Simulation summary

r2SCAN ΔSCF on HSE06 geometries gives a Hf atom (bonded to 6 O at 1.97 to 2.17 Å; 4.0 Å from the defect's centre; 3.3 Å into the amorphous Hf0.5Zr0.5O2 from the interface) at interstitial H (charge -1; 3.0 Å into the amorphous Hf0.5Zr0.5O2 from the interface) in a stack of amorphous Hf0.5Zr0.5O2 on an amorphous SiO2 substrate (remark: atoms' shifts narrowly missed their lab check; one small model of the interface; the frozen core made Hf's shifts 21% too large in test molecules) a Hf 4f core-electron binding energy shift (ΔCEBE), zeroed at the interior average of the amorphous Hf0.5Zr0.5O2 film without the defect of -0.35 eV. PBEsol ΔSCF on HSE06+D3(BJ) geometries predicts that a Hf atom (bonded to 5 O at 1.93 to 2.12 Å; 2.5 Å from the defect's centre; 2.0 Å into the amorphous HfO2 from the interface) at an O vacancy (charge +2; 2.1 Å into the amorphous HfO2 from the interface) in a stack of amorphous HfO2 on monolayer WS2 (remark: atoms' shifts narrowly missed their lab check; one small model of the interface; includes a wider rearrangement of the stack; the frozen core made Hf's shifts 21% too large in test molecules) has a change in the same atom's Hf 4f binding energy on introducing the defect of 0.43 eV, an initial-state contribution to the Hf 4f core-level shift relative to the same atom without the defect of 0.37 eV and a core-hole screening contribution to the Hf 4f shift with respect to the same atom in the absence of the defect of 0.06 eV. r2SCAN ΔSCF on HSE06 geometries predicts that a Hf atom (bonded to 7 O at 2.04 to 2.36 Å; 3.1 Å from the defect's centre; 3.0 Å into the amorphous HfO2 from the interface) at an O vacancy with added 2 H (charge 0; at the interface) in a stack of HfO2 film on the Si(001) substrate (remark: atoms' shifts narrowly missed their lab check; one small model of the interface; the frozen core made Hf's shifts 21% too large in test molecules) has a Hf 4f core-electron binding energy shift (ΔCEBE), zeroed at the interior average of the amorphous HfO2 film without the defect of -0.12 eV. r2SCAN ΔSCF on HSE06 geometries gives a Hf atom (bonded to 6 O at 2.04 to 2.37 Å; 2.1 Å from the defect's centre; 1.5 Å into the monoclinic HfO2 from the interface) at an O vacancy (charge -2; 3.4 Å into the monoclinic HfO2 from the interface) in a stack of m-HfO2(001) on a-SiO2 (remark: atoms' shifts narrowly missed their lab check; one small model of the interface; the frozen core made Hf's shifts 21% too large in test molecules) a change in the same atom's Hf 4f binding energy on introducing the defect of -1.96 eV.